1. Au$_{2}$BaO$_{4}$ (I4$_{1}$/a, No. 88): DFT (r2SCAN) D$_{calc}$ 9.19 g/cc, energy relative to the most stable decomposition products -227 meV per atom, crystal binding energy relative to isolated atoms 4.11 eV/atom